Crystal	Symmetry	System	Method	Remark	Substitutional energy [eV]
TlSbSe2	#1	As substituting for Se (site 1 of 8), 1 in every 16 substituted	HSE06 hybrid DFT	doubtful: it includes the strain energy of another functional's geometry	1.5